crystal, space group, system, theory, remark, result
monoclinic HfZrGeTiO8, P2, -, GGA-PBEsol, doubtful, hole effective mass (harmonic mean over directions) 2.241 m0
rhombohedral Ta2AgLiO6, R32, -, GGA-PBEsol, doubtful, hole effective mass (harmonic mean over directions) 1.856 m0
rhombohedral FeBiLaScO6, R3, -, PBE+U, not the ground state, hole effective mass (harmonic mean over directions) 1.547 m0; maximum local spin moment 4.102 Bohr magnetons
monoclinic CdZnBe2O4, Pm, -, GGA-PBEsol, doubtful, hole effective mass (harmonic mean over directions) 0.940 m0
cubic ordered AlSb0.75As0.25, P-43m, -, revPBE, -, hole effective mass (harmonic mean over directions) 0.173 m0
rhombohedral Sc2YLaO6, R3, -, RPBE, doubtful, hole effective mass (harmonic mean over directions) 2.148 m0
cubic TaAlPb2O6, Fm-3m, -, revPBE, -, hole effective mass (harmonic mean over directions) 0.487 m0; polycrystalline shear modulus in the Voigt-Reuss-Hill approximation 84.13 GPa; aggregate Young's modulus Y (VRH) 215.4 GPa; elastic stiffness constant C11 244.3 GPa; elastic stiffness constant C12 122.6 GPa; elastic stiffness constant C44 104.5 GPa
monoclinic PtSn2S3Se3, Cm, -, rVV10, -, hole effective mass (harmonic mean over directions) 0.369 m0
Ba3HfO5, I4/mcm, -, PBE+U, doubtful, hole effective mass (harmonic mean over directions) 1.228 m0
triclinic SnCdSiGeO7, P1, -, GGA-PBE, doubtful, hole effective mass (harmonic mean over directions) 2.829 m0
trigonal PbGe2Si3C6, P31m, -, GGA-PBEsol, -, "hole effective mass (harmonic mean over directions) 0.498 m0; polycrystalline shear modulus in the Voigt-Reuss-Hill approximation 142.2 GPa; aggregate Young's modulus Y (VRH) 339.9 GPa; maximum zone-centre vibrational frequency of the computational cell 805.1 1/cm; E_mix (ref. GeSiC2 and PbSiC2, both P3m1) -10.21 meV per atom; ν_VRH 0.195"
Sn2SiGeO8, P1, -, mBJ, doubtful, hole effective mass (harmonic mean over directions) 7.833 m0
AgBiCrMoO8, I-4, -, r²SCAN, -, hole effective mass (harmonic mean over directions) 4.913 m0
tetragonal PbCsI2Cl, P4/mmm, -, PBE+D3(BJ), -, hole effective mass (harmonic mean over directions) 0.146 m0; maximum zone-centre vibrational frequency of the computational cell 131.3 1/cm
orthorhombic ZnMg2CdO4, Amm2, -, GGA-PBE, doubtful, hole effective mass (harmonic mean over directions) 2.568 m0
monoclinic HfSSe, C2/m, -, r²SCAN+D3(BJ), -, hole effective mass (harmonic mean over directions) 0.282 m0
rhombohedral TaCu3SeS3, R3m, -, rSCAN, -, hole effective mass (harmonic mean over directions) 0.752 m0
cubic Al4Y3LaO12, Im-3m, -, BLYP, -, hole effective mass (harmonic mean over directions) 0.819 m0
rhombohedral Nb2AgLiO6, R3, -, GGA-PBE, doubtful, hole effective mass (harmonic mean over directions) 2.630 m0
monoclinic SnCd4SiO8, P2/m, -, GGA-PBEsol, doubtful, hole effective mass (harmonic mean over directions) 5.046 m0
GeBiSbTe4, R3m, -, TPSS, -, hole effective mass (harmonic mean over directions) 0.138 m0
cubic SnRbCsCl6, F-43m, -, GGA-PBEsol, doubtful, hole effective mass (harmonic mean over directions) 1.563 m0
Sc2InAlN4, P3m1, -, GGA-PBE, -, hole effective mass (harmonic mean over directions) 0.602 m0
tetragonal SnPbCs2I6, P4/mmm, -, revPBE+D3(BJ), -, hole effective mass (harmonic mean over directions) 0.059 m0
rhombohedral GeSb2S2Te2, R3m, -, rev-vdW-DF2, doubtful, hole effective mass (harmonic mean over directions) 0.854 m0
rhombohedral GeSb2SeTe3, R3m, -, LAK, doubtful: the gap is so narrow that the bands may be inverted, hole effective mass (harmonic mean over directions) 0.296 m0
hafnium disulfide, -, freestanding sheet, GGA-PBEsol, -, hole effective mass (harmonic mean over directions) 0.237 m0
rhombohedral NbTaAg2O6, R3, -, WC, -, hole effective mass (harmonic mean over directions) 1.914 m0
KNaIn2Te4, I422, -, PBEsol+D3(BJ), -, hole effective mass (harmonic mean over directions) 0.537 m0
Sc2InGaO6, R3, -, DFT-LDA, doubtful, hole effective mass (harmonic mean over directions) 1.465 m0
rhombohedral Rb2SeBr3Cl3, R-3m, -, r²SCAN+D3(BJ), doubtful, hole effective mass (harmonic mean over directions) 1.421 m0
hexagonal La2SSe2, P-6m2, -, GGA-PBEsol, -, hole effective mass (harmonic mean over directions) 0.353 m0